We ran rVV10 on SiHBr$_3$ in P6$_3$ (pressurized to 2 GPa) (remark: without LO-TO splitting) and found that its maximum zone-center phonon frequency (no LO-TO splitting) is 2271 cm^-1.
We ran SevenNet-0 (machine-learned potential) on NbRh$_2$Cu$_3$Al$_2$ in P3m1 (remark: without LO-TO splitting) and found that its maximum zone-center phonon frequency (no LO-TO splitting) is 360 cm^-1.